Calculated properties

glassy InGaZnO₄, In atom (with a share of the trapped electrons; neighbours O at 2.01, 2.17 and 2.22 Å; nearest metal In at 2.81 Å; 2.04 Å from the defect) at an O vacancy (charge 0; the missing O was bonded to 3 In and 1 Zn; nearest metals In at 1.5 Å, In at 2.0 Å, In at 2.4 Å, Zn at 2.5 Å and Zn at 3.1 Å) | DFT (r2SCAN) (remark: not checked against measurements; a learned potential made the glass; with the core hole its sign may differ) | initial-state In 1s core-level binding energy shift relative to the In average in the defect-free film 0.08 eV | initial-state In 1s core-level shift (CLS) from the same atom's binding energy in the pristine structure 0.15 eV